Computed values

WC predicts that Zr2PdCu3In2 [P-4m2] has a near-Fermi-level density of states (DOS, window half-width ≈ 0.2 eV) of 0.256 states/eV per atom.
r²SCAN predicts that AgNb2Ru [P4/mmm] has a near-Fermi-level density of states (DOS, window half-width ≈ 0.2 eV) of 0.783 states/eV per atom and an average v_F of 4.982 10⁵ m/s.
MACE-MPA-0 (machine-learned potential) gives α-SSn (under biaxial strain of +3% in the (001) plane) (remark: without LO-TO splitting) a highest optical phonon frequency at Γ of 284 cm⁻¹.
GGA-PBEsol gives MoRuTaV [P4mm] (under biaxial strain of +1% in the (100) plane) (remark: without LO-TO splitting) a highest optical phonon frequency at Γ of 298 cm⁻¹.
HSE gives Ga3HfNb2Ni6 [Immm] a near-Fermi-level density of states (DOS, window half-width ≈ 0.4 eV) of 0.443 states/eV per atom.
PET-OMat-S (machine-learned potential) predicts that Ti4Bi2Sb5As [Amm2] (+1.2% biaxial strain in the (010) plane) (remark: without LO-TO splitting) has a highest optical phonon frequency at Γ of 243 cm⁻¹.
GGA-PBEsol gives InO3Y [R3c] a conduction-band effective mass of 0.38 m_0.
GGA-PBEsol predicts that Cd2S2SnTe [P3m1] (in the Cd2ZnS2Te lattice) (remark: doubtful: the gap is so narrow that the bands may be crossed or inverted) has a calculated energy band gap of 0.1 eV.